Computed values

According to PBE0-D3(BJ)//ωB97X-D3(BJ), gaseous SF5 (name: sulfur pentafluoride) (remark: this method's mean absolute error is over its lab check's limit) has an AEA of 3.87 eV.

According to scalar-relativistic r²SCAN, a two-atom system of uncharged Sn and Os in free space (lowest electronic state found) has an energy gap between the two lowest electronic configurations found at 2 Å of 0.13 eV and an energy gap between the two lowest electronic configurations found at 2.2 Å of 0.15 eV.

At the ωB97M-V//ωB97X-D3(BJ) level, the gas-phase dissociation IrCp(CO)(OH2)⁺ → IrCp(CO) + H2O⁺ (remark: not checked against measurements; a ground state's spin is unsure) shows a dissociation energy at 0 K of 7.16 eV.

According to ωB97M-V//PBE0-D3(BJ), the gas-phase reaction Ge(SiMe3)Cl3 → GeCl3 + SiMe3 has a BDE at 298 K of 332.4 kJ mol⁻¹, a reaction Gibbs energy, Δ<sub>r</sub>G, at T = 298 K and p = 1 bar of 278 kJ mol⁻¹, a reaction Gibbs energy, Δ<sub>r</sub>G, at T = 500 K and p = 1 bar of 238 kJ mol⁻¹ and a reaction Gibbs energy, Δ<sub>r</sub>G, at T = 700 K and p = 1 bar of 199 kJ mol⁻¹.

According to r²SCAN ΔSCF, an O atom (neighbours Zn at 1.85 Å (which has 4 O), Zn at 1.86 Å (4 O), In at 2.02 Å (6 O); 3.45 Å from the defect) at an O vacancy (charge +2; the missing O was bonded to 4 Zn; nearest metals Zn at 2.4 Å, Zn at 2.5 Å, Zn at 2.6 Å, Zn at 2.6 Å and Zn at 3.3 Å) in In-Zn-O in the amorphous phase (In:Zn at. ratio 1:3) (remark: not checked against measurements; a learned potential made the glass; includes a lasting rearrangement of the glass; without the cell's charged background, about 0.2 eV higher per unit of positive charge) has a ΔBE(O 1s) relative to the O mean in the defect-free film of -0.57 eV.

At the HSE06 on r²SCAN geometries level, a Ga atom (bonded to 4 O; 3.53 Å from the defect) at interstitial H (charge +1; as a hydroxyl; nearest metals In at 2.6 Å, In at 2.6 Å, Zn at 2.8 Å, In at 2.8 Å and Zn at 3.0 Å) in low-density a-InGaZnO<sub>4</sub> (ρ = 4.75 g/cm³) (remark: such values missed their lab check; a learned potential made the glass; the sign means little, as η is near 1) shows a C_Q (e²qQ/h) of ⁷¹Ga of -12.4 MHz.

At the r²SCAN+rVV10 level, a C atom (bonded to H and 2 C; C-C 1.38 to 1.39 Å; one of 2 alike) of gaseous benzaldehyde (isolated molecule) shows a d(C–H) of 1.08 Å.

At the GGA-PBEsol level, a cluster of 6 Cu atoms on a single layer of 1T-PtSe<sub>2</sub> (unreacted with the surface) (remark: the same calculation in r2SCAN+rVV10 missed its lab check) shows an energy of the heaped or upright form less the flat-lying form of 0.10 eV.

According to transition-state theory on rev-vdW-DF2//r²SCAN+rVV10, the reaction Si-H* + BuSH → Si-SBu* + H2 (BuSH = butanethiol) on Si(100)-(2×1), with one H on each dimer atom (1.18 nm² cell, gas at 10 Pa) (remark: this method missed its lab check on sticking probabilities; with estimated vibrations) has a base-10 logarithm of the per-site net rate in s⁻¹ at 150 °C, assuming no competing reactions of -14.5, a base-10 logarithm of the per-site net rate in s⁻¹ at 250 °C, assuming no competing reactions of -11.8, a base-10 logarithm of the per-site net rate in s⁻¹ at 350 °C, assuming no competing reactions of -10.0 and a base-10 logarithm of the per-site net rate in s⁻¹ at 450 °C, assuming no competing reactions of -8.6.

According to PW6B95-D3(BJ)//ωB97X-D3(BJ), the reactant complex of the gas-phase ligand exchange Ir(acac)(CO)2 + AlI3 → IrI(CO)2 + Al(acac)I2 (singlet; acac: acetylacetonate) (remark: not checked against measurements) has an enthalpy minus the summed enthalpies of the isolated reactants, all at 298 K of -93.9 kJ mol⁻¹.

At the r²SCAN+rVV10 level, a neutral Be atom on Al's site in clean AlN(10-10) surface (1.23 nm² cell) (remark: a carrier lies partly on the slab's underside) shows a mean bond distance from Be in the top atomic layer to neighbouring host atoms of 1.67 Å, a mean distance from Be in the third atomic layer to its bonded host neighbours of 1.84 Å and a mean bond length ⟨d(Be–host)⟩ for Be at a site in the 6th atomic layer of 1.83 Å.

At the LAK on r²SCAN geometries level, GaAs (F-43m) with Cd on 1.56% of the Ga sites (3.4×10²⁰ cm⁻³) (periodic array of neutral dopants, at the undoped r2SCAN lattice, no spin-orbit coupling) (remark: the same calculation in HSE06 missed its lab check) shows a calculated bandgap shift of the undoped host with the same number of holes and a uniform compensating background of 0.000 eV, an optical gap widening in a charged cell of the undoped host with as many holes and a uniform negative background of 0.281 eV, a hole optical effective mass (undoped host, same hole concentration, jellium background) of 0.411 m_e and an unscreened ħω_p (undoped host, same hole concentration in jellium) of 1.07 eV.

At the r²SCAN+rVV10//rev-vdW-DF2 level, C<sub>2</sub>H<sub>4</sub> adspecies on the Si termination of tetragonal WSi<sub>2</sub>(112) (remark: the same calculation in rev-vdW-DF2 missed its lab check on binding energies) shows a free energy of adsorption with harmonic vibrational contributions at 200 °C and 10 Pa of -0.33 eV, a free energy of adsorption with harmonic vibrational contributions at 300 °C and 10 Pa of -0.07 eV and a free energy of adsorption with harmonic vibrational contributions at 400 °C and 10 Pa of 0.18 eV.

According to LDA, wurtzite Al<sub>0.75</sub>Sc<sub>0.25</sub>N with 4.17% Ca and 4.17% Zr on the cation sublattice (stress-free, one quasi-random Al32Sc12Zr2Ca2N48 cell, uniform polarization reversal through the layered hexagonal structure) (remark: not checked against measurements) has a barrier height for polarization switching of 65.1 meV per formula unit, an end-point energy difference of the switching path (final minus initial) at fixed dopant arrangement of 17.7 meV per formula unit and a ferroelectric polarization P<sub>s</sub> along c, half of the total reversal 2P_s of 108.0 μC/cm².

At the rev-vdW-DF2 level, dissociation of adsorbed MoCl<sub>3</sub> into MoCl<sub>2</sub>* and Cl* on Si-terminated Mo<sub>5</sub>Si<sub>3</sub>(110) (remark: this method missed its lab check) shows an activation energy from the adsorbed reactant of 0.62 eV.

According to r²SCAN+rVV10//rev-vdW-DF2, Ru(PF<sub>3</sub>)<sub>5</sub>* dissociation into Ru(PF<sub>3</sub>)<sub>4</sub>* and PF<sub>3</sub>* on I-precovered Ru(0001) (2.5 I/nm²) (1.59 nm² cell) (remark: the same calculation in rev-vdW-DF2 missed its lab check on clean surfaces' barriers; the layer has a lower arrangement that the search missed; the search may have missed a lower arrangement of the layer; the saddle is mainly another motion than the bond's breaking; a reactant or product has no intact minimum; further bonds break past the saddle) has an activation energy from the adsorbed reactant of 0.34 eV and a saddle-point energy with respect to the gaseous reactant of -0.63 eV.